Hf2ZrAgN in P4/mmm, neutral Ag vacancy, 30-atom cell, from the pure elements / vdW-DF2 (remark: doubtful: it includes the strain energy of another functional's geometry) / defect formation energy: 1.57 eV
Sc3Zr3FeBi2 in P-62m, W substituting for Zr, 11.1% W / MGGAC (remark: doubtful: the cells may differ in a second way, such as a distortion that only some of them made, so their differences needn't come from the stated change) / density of states within about 0.4 eV of the Fermi level: 0.842 states/eV per atom